Q: What does r²SCAN+rVV10 give for the band of the antisymmetric N-C stretch of CH3 bonded to N (mixed with the skeletal bend at Hf bonded to five N; rock of CH3 bonded to N; 2 modes per cell) at the reacting site after the step N-H* + Hf(NMe2)4 → N-Hf(NMe2)3* + HNMe2 on β-Si3N4(0001) functionalized with NH2 at 6.0/nm² and NH at 6.0/nm² (1.5 nm² cell) (remark: not checked against measurements; the product may have lower forms)?
A: The IR band intensity per simulation cell (electric field along the surface normal) is 12 km/mol.

Q: What does r²SCAN give for Si-site-doped SiGe (F-43m) with 3.7×10²⁰ In atoms per cm³ (1.56% of that sublattice) (ordered alloy, periodic array of neutral dopants, at the undoped r2SCAN lattice, no spin-orbit coupling) (remark: not checked against measurements)?
A: The doping-induced valence band edge shift (aligned at the host cores) is 0.111 eV, the band-unfolding weight of the VBM state is 87 %, the atom-projected weight of In at the valence band edge E_V is 4.4 %, the conduction-band shift ΔE_c relative to the undoped crystal, aligned at the host cores is 0.025 eV, the spectral weight retained by the conduction band edge is 99 % and the projection of the CBM state onto In is 0.5 %.

Q: What does ωB97X-D3(BJ) give for gaseous SnMe3(NC4H8)⁺ (doublet, cation of: trimethyl(pyrrolidino)tin)?
A: The central atom–ligand distance d(Sn–C) is 2.111 Å, the Sn-N internuclear distance is 2.183 Å, the smallest C–Sn–C valence angle is 117 °, the θ_max(C–Sn–C) is 118 °, the smallest C–Sn–N bond angle is 100 ° and the maximum C-Sn-N angle is 101 °.

Q: What does rev-vdW-DF2 give for an adatom of H on the S face on free-standing monolayer MoSSe (Janus 2H) (remark: not checked against measurements)?
A: The binding energy of the free neutral atom to the sheet (positive if bound) is 0.86 eV.

Task: estimate the r²SCAN molecular dynamics result for the recoil ejection of HfF from the surface of fluorinated monoclinic HfO2(001), with 7.6 bridging F per nm² (kick along the outward normal to the group HfF as a whole with ligands that it shared with its neighbours, which has 4 Hf-O, 1 Hf-F and 1 F-Hf bonds to the surface and whose Hf lies 1.13 Å below the highest atom, 1.06 nm² cell at 0 K) (remark: not checked against measurements; may be off, as the trajectory didn't conserve energy well; it probably has to squeeze past another atom; the threshold for a recoil of one of its atoms alone could be quite different).
Answer: threshold recoil energy (at which the Hf leaves as HfF2O) 14.0 eV

Q: What does ωB97M-V//ωB97X-D3(BJ) give for the gas-phase dissociative electron attachment e⁻ + PbBr → Pb + Br⁻ (remark: not checked against measurements; an atom's spin-orbit lowering may be too small)?
A: The 0 K thermochemical limit for the reaction is -0.47 eV.

Q: What does r²SCAN give for O-site N next to the O vacancy in cubic Sc2O3 (space group Ia-3) (charge -1, atom: Sc with 1 N at 2.10 Å and 4 O at 2.12 to 2.20 Å, 2.1 Å from the defect) (remark: leaves out electrons in basins with no nucleus)?
A: The QTAIM atomic charge of Sc in the ground state is 1.84 e and the change in Sc Bader charge relative to the perfect crystal is -0.23 e.

Q: What does dielectric-dependent range-separated hybrid r²SCAN give for interstitial O inside the layer in free-standing monolayer 2H-MoS2 (remark: a charge is only barely stable)?
A: The favored charge state with the Fermi energy at the gap centre is 0.00 e, the maximum stable charge state is 1 e and the smallest stable q (signed) is -1 e.

Task: estimate the r²SCAN result for a Zn atom (bonded to 5 O; 3.84 Å from the defect) at an O vacancy (charge 0; the missing O was bonded to 4 Zn; nearest metals Zn at 1.6 Å, Zn at 1.7 Å, Zn at 1.8 Å, Zn at 1.9 Å and Zn at 2.7 Å) in amorphous In-Ga-Zn-O (In:Ga:Zn = 1:3:6) (remark: not checked against measurements; a learned potential made the glass; with the core hole its sign may differ).
Answer: Zn 1s binding energy shift in the initial-state approximation, relative to the Zn mean in the pristine film 0.02 eV and initial-state chemical shift of the Zn 1s XPS binding energy from the same atom's defect-free value 0.03 eV

Task: estimate the optB88-vdW on rev-vdW-DF2 geometries result for an ordered monolayer of the carboxylic acid C9H18O2 (R-COOH → RCOO* + ½ H2, R = octyl) on clean Cu(100) single-crystal surface (4.51 molecules per nm², 2 per cell) (remark: not checked against measurements; noisy by about 0.05 eV).
Answer: work function of the bare surface 4.83 eV

Task: estimate the RPBE result for the vacancy-mediated jump of one Re solute atom into an adjacent vacant Ru site in hexagonal Ru (space group P6_3/mmc) (2.7 Å jump with fractional vector 1, 1, 0) (remark: not checked against measurements).
Answer: activation barrier for the jump 2.35 eV

Q: What does HSE06 give for (Zn, Zr)-codoped w-AlN with Zn on 8.33% and Zr on 8.33% of cation sites (stress-free, one quasi-random Al40Zn4Zr4N48 cell) (remark: not checked against measurements)?
A: The lattice parameter a is 3.168 Å and the cell parameter c is 5.006 Å.